Computed values

Task: estimate the r²SCAN+rVV10 result for an unsupported 6-cation-layer Hf<sub>0.5</sub>Zr<sub>0.5</sub>O<sub>2</sub> (001) slab cleaved from the antipolar Pbca phase (indices in the a, b, c = 10.0, 5.2, 5.1 Å setting, Hf/Zr alternating plane by plane, adsorbate-free) (remark: not checked against measurements).
Answer: diagonal component of the surface stress tensor along the 5.24 Å cell edge (tension positive) 0.82 N/m, surface stress f<sub>⊥</sub> (perpendicular to the 5.24 Å cell edge, positive for tension) 1.18 N/m and magnitude of the surface stress f<sub>xy</sub> (x along the 5.24 Å cell edge) 0.00 N/m